Computed values

crystal; symmetry; functional; computed smallest direct gap [eV]
PbBi2S4; R-3m; M05; 2.273
CaC2-type BaO₂; -; WC; 2.131